Simulation summary

With RPBE on r²SCAN geometries, we obtain for Sn on C's site in Ti2AlC [P63/mmc] (remark: not checked against measurements) a Sn impurity formation energy, referenced to bulk Sn and diamond of 7.09 eV. With r²SCAN, we obtain for an excess Cd atom dissolved in porous OSG (SiCOH) at two methyl groups per three Si (charge 0, mean over cells' lowest sites) (remark: not checked against measurements; the glass is a bond-switching model) an E_sol (ref. bulk Cd) of 0.96 eV and a solution energy relative to a free cadmium atom of -0.11 eV. With PBEsol on rescaled r²SCAN geometries, we obtain for B trapped at a vacancy of Si in CoSi2 [Fm-3m] (B next to 4 Co and 3 Si, including the vacancy's formation, B taken from B2H6 with release of H2, removed Si referred to the pure element) (remark: not checked against measurements) a heat of solution without zero-point correction of 1.98 eV and an E_sol incl. r2SCAN ZPE of 1.63 eV. Calculations on zirconium incorporated on the aluminum sublattice (ZrAl) in NbAl3 [I4/mmm, no. 139] (the lowest of the inequivalent sites, rich limits set by the pure elements or spontaneous vacancies, ignoring other compounds) with r²SCAN (remark: not checked against measurements) yield a Zr impurity formation energy in the Nb-rich limit, referenced to bulk Zr of 0.33 eV and a Zr impurity formation energy in the Al-rich limit, referenced to bulk Zr of 0.97 eV. With PBEsol on rescaled r²SCAN geometries, we obtain for Ar trapped at a vacancy of N in MoN [Pnma] (Ar next to 6 Mo and 8 N, including the vacancy's formation, Ar taken from Ar gas, removed N referred to the pure element) (remark: not checked against measurements; the defect's cell may have distorted, which slightly raises its energy) a heat of solution without zero-point correction of 10.90 eV and an E_sol incl. r2SCAN ZPE of 10.96 eV. With PBEsol on r²SCAN geometries, we obtain for rhodium incorporated on the nitrogen sublattice (Rh_N) in V2N [P-31m, no. 162] (the lowest of the inequivalent sites) (remark: not checked against measurements) a heat of solution of rhodium (references: bulk Rh, N2) of 6.56 eV. Calculations on chromium incorporated on the ruthenium sublattice (CrRu) in RuAl [Pm-3m, no. 221] with RPBE on r²SCAN geometries (remark: not checked against measurements) yield a Cr impurity formation energy, referenced to bulk Cr and bulk Ru of 0.83 eV. Calculations on beryllium incorporated on the vanadium sublattice (Be_V) in V2AlC [P6_3/mmc, no. 194] with PBEsol on r²SCAN geometries (remark: not checked against measurements) yield a Be impurity formation energy, referenced to bulk Be and bulk V of 2.07 eV. Calculations on osmium incorporated on the carbon sublattice (OsC) in Ta2C [P-3m1, no. 164] with r²SCAN (remark: not checked against measurements) yield an Os impurity formation energy, referenced to bulk Os and diamond of 7.82 eV. Calculations on zinc incorporated on the tantalum sublattice (ZnTa) in TaN [P-62m, no. 189] (the lowest of the inequivalent sites) with optB86b-vdW on r²SCAN geometries (remark: not checked against measurements; may not be converged with the cell's size) yield a Zn impurity formation energy, referenced to bulk Zn and bulk Ta of 3.03 eV. Calculations on tin incorporated on the silicon sublattice (SnSi) in RhSi [Pnma, no. 62] with RPBE on r²SCAN geometries (remark: not checked against measurements) yield a Sn impurity formation energy, referenced to bulk Sn and bulk Si of 1.41 eV. Calculations on magnesium interstitial in amorphous ZrO2 (charge +2, Fermi level at mid-gap, mean over cells' lowest sites) with r²SCAN+rVV10 on r²SCAN geometries (remark: not checked against measurements; a learned potential made the glass) yield an E_sol (ref. bulk Mg) of -4.22 eV and a solution energy relative to a free magnesium atom of -6.04 eV. With RPBE on r²SCAN geometries, we obtain for tin incorporated on the nitrogen sublattice (Sn_N) in VN [P-6m2, no. 187] (rich limits set by the pure elements or spontaneous vacancies, ignoring other compounds) (remark: not checked against measurements) a Sn impurity formation energy in the V-rich limit, referenced to bulk Sn of 9.64 eV and a Sn impurity formation energy in the N-rich limit, referenced to bulk Sn of 11.59 eV. Calculations on Cl trapped at a vacancy of Si in IrSi [Pnma] (Cl next to 6 Ir and 2 Si, including the vacancy's formation, Cl taken from Cl2 gas, removed Si referred to the pure element) with r²SCAN+rVV10 on rescaled r²SCAN geometries (remark: not checked against measurements) yield a heat of solution without zero-point correction of 3.64 eV and an E_sol incl. r2SCAN ZPE of 3.66 eV. With r²SCAN, we obtain for an Ir atom inserted into amorphous SiBCN containing 8% H (charge -1, Fermi level at mid-gap, mean over cells' lowest sites) (remark: not checked against measurements; the glass is a bond-switching model; the guest binds to a flaw of the glass in some cells; the glass settled further in some cells) an E_sol (ref. bulk Ir) of -0.19 eV and a solution energy relative to a free iridium atom of -7.29 eV. With PBEsol on r²SCAN geometries, we obtain for Bi on Pd's site in Pd2Si [P-62m] (the lowest of the inequivalent sites, rich limits set by the pure elements or spontaneous vacancies, ignoring other compounds) (remark: not checked against measurements) a Bi impurity formation energy in the Pd-rich limit, referenced to bulk Bi of 2.49 eV and a Bi impurity formation energy in the Si-rich limit, referenced to bulk Bi of 1.34 eV. Calculations on niobium incorporated on the aluminum sublattice (NbAl) in Ru2Al3 [I4/mmm, no. 139] (the lowest of the inequivalent sites) with optB86b-vdW on r²SCAN geometries (remark: not checked against measurements) yield a Nb impurity formation energy, referenced to bulk Nb and bulk Al of 0.15 eV. With r²SCAN+rVV10, we obtain for one He atom in Sc2O3 glass (at one cell's lowest site, centred 2.48 Å from the nearest atom of the undisturbed glass, closest contact He to Sc 2.49 Å) (remark: not checked against measurements; a learned potential made the glass) a ΔE_sol (free gas → dissolved state, negative if exothermic) of 0.23 eV and a ZPE correction to E_sol of 0.05 eV. With r²SCAN+rVV10, we obtain for one N2 molecule in GeS2 glass (at one cell's lowest site, centred 3.03 Å from the nearest atom of the undisturbed glass, closest contact N to S 3.17 Å) (remark: not checked against measurements; a learned potential made the glass) a ΔE_sol (free gas → dissolved state, negative if exothermic) of -0.10 eV and a ZPE correction to E_sol of 0.03 eV. Calculations on the V_N–B complex in Nb4N3 [I4/mmm, no. 139] (the lowest of the inequivalent N sites, B next to 6 Nb, including the vacancy's formation, B taken from α-rhombohedral B, removed N referred to the pure element) with PBEsol on rescaled r²SCAN geometries (remark: not checked against measurements; a site further from the vacancy may bind it more) yield a heat of solution without zero-point correction of 1.78 eV. With optB86b-vdW on r²SCAN geometries, we obtain for interstitial tin (Sn_i) in MoP [P-6m2, no. 187] (remark: not checked against measurements; it pushes an atom of P off its site) a dissolution energy of Sn, referenced to bulk Sn of 7.42 eV. Calculations on interstitial osmium (Os_i) in TiSi [Pnma, no. 62] with optB86b-vdW on r²SCAN geometries (remark: not checked against measurements) yield a dissolution energy of Os, referenced to bulk Os of 4.21 eV. Calculations on Zn on B's site in TiB2 [P6/mmm] with r²SCAN (remark: not checked against measurements; may not be converged with the cell's size) yield a Zn impurity formation energy, referenced to bulk Zn and bulk B of 4.06 eV. Calculations on interstitial palladium (Pd_i) in TaC [Fm-3m, no. 225] with PBEsol on r²SCAN geometries (remark: not checked against measurements; it pushes an atom of C off its site) yield a dissolution energy of Pd, referenced to bulk Pd of 8.39 eV. With PBEsol on r²SCAN geometries, we obtain for an extra Mo atom in hydrogenated amorphous silicon nitride (SiN:H) with 20% H (charge 0, mean over cells' lowest sites) (remark: not checked against measurements; the glass is a bond-switching model; the glass settled further in some cells; this method may prefer other sites) an E_sol (ref. bulk Mo) of 2.45 eV. Calculations on nickel incorporated on the carbon sublattice (NiC) in Ti2CN [I4_1/amd, no. 141] (an ordered alloy) with PBEsol on r²SCAN geometries (remark: not checked against measurements) yield a Ni impurity formation energy, referenced to bulk Ni and diamond of 3.31 eV. With r²SCAN, we obtain for osmium incorporated on the tantalum sublattice (OsTa) in Ta2N [P-31m, no. 162] (rich limits set by the pure elements or spontaneous vacancies, ignoring other compounds) (remark: not checked against measurements) an Os impurity formation energy in the Ta-rich limit, referenced to bulk Os of 2.92 eV and an Os impurity formation energy in the N-rich limit, referenced to bulk Os of 1.38 eV. Calculations on lithium interstitial in amorphous GeSe (charge +1, Fermi level at mid-gap, mean over cells' lowest sites) with DD-PBE0 on r²SCAN geometries (remark: not checked against measurements; a learned potential made the glass) yield a solution energy relative to a free lithium atom of -3.23 eV. Calculations on Hf on Nb's site in Nb2N [P-31m] with optB86b-vdW on r²SCAN geometries (remark: not checked against measurements) yield a Hf impurity formation energy, referenced to bulk Hf and bulk Nb of -0.58 eV. Calculations on the V_B–Cl complex in ZrB2 [P6/mmm, no. 191] (Cl next to 3 B and 6 Zr, including the vacancy's formation, Cl taken from Cl2 gas, removed B referred to the pure element) with r²SCAN (remark: not checked against measurements) yield a heat of solution without zero-point correction of 7.86 eV and a solution energy E_sol including zero-point energy of 7.88 eV. With PBEsol on r²SCAN geometries, we obtain for an extra Ni atom in amorphous As2Se3 (charge +2, Fermi level at mid-gap, mean over cells' lowest sites) (remark: not checked against measurements; a learned potential made the glass; the guest binds to a flaw of the glass in some cells) an E_sol (ref. bulk Ni) of 0.64 eV and a solution energy relative to a free nickel atom of -4.82 eV. With optB86b-vdW on r²SCAN geometries, we obtain for cobalt incorporated on the iridium sublattice (CoIr) in IrO2 [P4_2/mnm, no. 136] (rich limits set by the pure elements or spontaneous vacancies, ignoring other compounds) (remark: not checked against measurements) a Co impurity formation energy in the Ir-rich limit, referenced to bulk Co of -0.45 eV and a Co impurity formation energy in the O-rich limit, referenced to bulk Co of -3.29 eV.